First-principles data

crystal; symmetry; system; theory; result
As2S2Se; Pnnm, orthorhombic; -; r2SCAN; heat of formation -0.01 eV atom⁻¹
BaLaAg2Sb2; P-3m1, trigonal; same cell size and shape as BaLaPd2Sb2; PBEsol; bulk resistivity at room temperature 95.0 μΩ cm
Sn5ZnS3Se3; R3, rhombohedral; -; r2SCAN; frequency of the lowest Γ-point optical mode (negative values denote imaginary frequencies) -70.02 cm⁻¹
LuInC3N6; R3, rhombohedral; -; LDA; m_e* 0.71 mₑ